Calculated properties

Calculations on the (100) surface of Ag8Sn3 in C2/m (13.6 Å film) with HSE06 hybrid DFT yield a theoretical band gap of 0.00 eV.
With r2SCAN meta-GGA, we obtain for the (100) surface of Fe2NiGa in I4/mmm (5.2 Å film) a theoretical band gap of 0.00 eV.